Formula & Space group & Theory & Remark & me* [m_e] \\
\hline
KRbCaZn₂Se₄ & Cm & r2SCAN & - & 0.25 \\
CsKOsO₄ & I4̄ & HSE06 & - & 3.29 \\
MgH₂CdO₂Cl₂ & P3m1 & LDA & - & 0.37 \\
CaCd2Zn2Se5 & R3m & optB88-vdW & - & 0.09 \\
Sc2H2IBr3 & P3m1 & TASK & doubtful & 5.30 \\
LaAuO & P4/nmm & HISS & - & 0.16 \\
Na₂AgPO₄ & I4̄2m & r2SCAN+D3(BJ)-ATM & - & 0.47 \\
LuSbO₄ & C2/c & r2SCAN & - & 0.36 \\
H₂Pb₂Se₂BrCl & Cm & LDA & - & 0.68 \\
Mg₂Hg₂STe₃ & Pmm2 & r2SCAN+D4+SOC & - & 0.11 \\
Sr₂CdSe₂F₂ & P4̄m2 & PBEsol & - & 0.26 \\
PbBiO₂F & P2₁/m & PBEsol & - & 0.54 \\